r²SCAN+rVV10 predicts that C8H12N2O4S2Zn (space group P21, no. 4) has an atomic volume of 9.5 Å^3/atom.
DFT (r2SCAN) gives TlMg(SO4)2 (space group R-3) an O 2p electron count per atom (filled states) of 4.9 and an O 2p-band center vs. VBM (occupied states) of -3.01 eV.